With HSE06 on r2SCAN+rVV10 geometries, we obtain for antipolar orthorhombic (Pbca) HfO2 with Lu on 3.12% of the cation sites and Ta on 3.12% of the cation sites (stress-free, one quasi-random Hf30LuTaO64 cell) (remark: not checked against measurements) an energy relative to the polar orthorhombic Pca2_1 phase of -13.4 meV per formula unit.
Calculations on antisite disorder in Ru2Al3 (I4/mmm) (long-range order parameter 0.50, where 1 is ordered and 0 random) with PBEsol (remark: a cell changed shape, which a film might not allow) yield a root-mean-square displacement of atoms from their ideal lattice positions of 0.33 angstrom and a largest principal strain against the perfect crystal at equal volume (in any cell, uncertain by up to 2 points) of 5.4 %.
Calculations on a nitrogen vacancy in β-silicon nitride (lowest-energy configuration for each charge state) with r2SCAN (remark: the supercell may bias an open shell's anisotropy; not checked against measurements) yield a P_min (q = 0), lowest principal value of the elastic dipole tensor Pij (P > 0 for expansion) of -10.6 eV, an intermediate principal elastic dipole component, charge 0 (sign convention: positive = expansive) of -3.2 eV and a highest principal component of the elastic dipole tensor, P_max (charge state 0, positive for expansion of the host) of 4.6 eV.
Calculations on an N vacancy near the interface of Si3N4 on Si(111) (3.6 Å into the amorphous Si3N4 from interface 2, at a site bonded to 3 Si) with HISS (remark: one site in one model; a metastable level in HSE06; the glass itself may hold the carrier; the carrier is trapped on other atoms nearby; not converged with the cell's size; the same calculation in HSE06 missed its lab check) yield a (+3/+2) charge transition level above the Si VBM of 0.10 eV and a (0/-1) charge transition level above the Si VBM of 1.26 eV.
With transition-state theory on r2SCAN+rVV10 (no better than guessing on published processes), we obtain for the initial uptake of MoCl5 after the inhibitor (dimethylamino)trimethylsilane (100 Pa; a full layer wherever it stays) on bare Mo(110) surface versus a methylated amorphous SiO2 surface used to model SiOCH, with 2.8 Si-CH3 and 1.4 OH per nm² (gas-phase precursor at a pressure of 10 Pa) (remark: this method missed its lab check on sticking probabilities; first steps on ideal surfaces, not a film's selectivity; one patch of a glass that a learned potential made; the slab may have a lower form; this approach missed its lab check on selectivity; uptake on Mo(110) may be too high) a log10 of the uptake selectivity for Mo(110) over SiOCH (ratio of rates) at 250 °C of 18.3, a log10 of the uptake selectivity for Mo(110) over SiOCH (ratio of rates) at 400 °C of 15.3 and a log10 of the uptake selectivity for Mo(110) over SiOCH (ratio of rates) at 550 °C of 13.3.
With optB88-vdW//r2SCAN+rVV10, we obtain for an inhibitor layer of ethanol (bound by EtOH + OH* → C2H5O* + H2O) on Cu2O(100) with bridging OH at an areal density of 5.6/nm², standing in for copper's native oxide (in-plane cell area 1.43 nm²) (remark: r2SCAN+rVV10 missed its lab check on layers' densities and losses) a mean reaction energy of the molecules added between 0 and 0.7 per nm² of -0.21 eV, a mean reaction energy of the molecules added between 0.7 and 1.4 per nm² of -0.25 eV, a mean reaction energy of the molecules added between 1.4 and 2.1 per nm² of -0.24 eV, a mean reaction energy of the molecules added between 2.1 and 2.8 per nm² of -0.29 eV, a mean reaction energy of the molecules added between 2.8 and 3.5 per nm² of -0.21 eV and a mean reaction energy of the molecules added between 3.5 and 4.2 per nm² of -0.26 eV.
With HSE06 on r2SCAN geometries, we obtain for a Ga atom (bonded to 4 O at 1.79 to 1.89 Å) in amorphous In-Ga oxide (In:Ga = 1:5) (defect-free, quenched sample 2) (remark: such values missed their lab check; a learned potential made the glass) a ⁷¹Ga quadrupolar coupling constant C_Q of -22.4 MHz.
Calculations on the reaction B-O + NH3 → B-NH2 + H-O of one molecule with one B-O bond in borophosphosilicate glass with three B and two P to 14 Si (modelled as Si28B6P4O75) (at one 1.36 Å bond picked for a low product, with the attacked B bonded to 3 O, and the leaving O to 1 B and 1 Si at an angle of 149° to the bond, before the molecule comes) with r2SCAN+rVV10 (remark: the glass is a bond-switching model) yield a q_Bader(attacked B) of 2.44 e and a partial charge (Bader) on the leaving O of -1.63 e.
With HSE06 ΔSCF, we obtain for a Ga atom (bonded to 5 O at 1.86 to 2.09 Å; 5.3 Å into the amorphous InGa3Zn2O8 from the interface) in a stack of a-Al2O3/a-InGa3Zn2O8 stack (remark: atoms' shifts narrowly missed their lab check; one small model of the interface) a Ga 2p core-level shift with respect to the mean binding energy in the a-InGa3Zn2O8 interior of -0.21 eV.
With r2SCAN, we obtain for a Ga dangling bond (backed by three As) near the interface of HfO2 on GaAs(110) (1.0 Å into the GaAs from interface 2, the lower (110) face of GaAs against HfO2, total charge 0, reaction: Ga• + HF → Ga-F + H) (remark: one path at one site in one model; the released atom ends up bonded, not free; not checked against measurements) a ΔE_rxn of -0.94 eV.
With r2SCAN, we obtain for an O atom (of a hydroxyl; neighbours Zn at 2.06 Å (which has 4 O), In at 2.30 Å (6 O), In at 2.37 Å (6 O); H at 0.970 Å; 0.97 Å from the defect) at interstitial H (charge -1; as a hydroxyl; nearest metals Zn at 2.7 Å, In at 2.7 Å, In at 2.8 Å, Zn at 2.8 Å and In at 3.0 Å) in amorphous In-Zn-O with In:Zn = 1:1 (remark: not checked against measurements; a learned potential made the glass; it may ionize in a larger cell; metals trap two of the electrons, and in HSE06 such forms are almost never as stable as charge +1; includes a lasting rearrangement of the glass; without the cell's charged background, about 0.2 eV higher per unit of positive charge; with the core hole its sign may differ) an initial-state contribution to the O 1s binding energy shift from the average over O atoms in the defect-free film of 0.64 eV and an initial-state oxygen 1s core-electron binding energy minus that of the same atom without the defect of 0.94 eV.
With r2SCAN+rVV10, we obtain for a Zn atom (in Cl3HfOZn; bonded to O, and to O of the surface) of the adsorbed product of the step Zn-O-H* + HfCl4 → Zn-O-HfCl3* + HCl (earlier: ZnMe2 binds at O-H and loses Me as CH4, then H2O replaces the grafted group's Me with OH, releasing CH4) on (101) surface of α-cristobalite SiO2 with a single-silanol density of 4.9 nm⁻² (adsorbed at a surface density of 0.61 × 10¹⁴ per cm²) (remark: the product may have lower forms) a r(Zn-O) of 1.82 angstrom, a length of the Zn-O bond to the substrate of 1.80 angstrom and a vertical distance above the highest heavy atom of the adsorbate-free surface of 0.4 angstrom.